Simulation summary

Crystal & Space group & Method & Result \\
\hline
Rb$_{2}$CaInBr$_{5}$ & Cmc2$_{1}$ & r²SCAN+rVV10 & ΔE$_{f}$ -1.78 eV/atom \\
Cu2CoBr5 & Cm & r²SCAN+U+rVV10 & N(E$_{F}$) 0.37 per eV per atom \\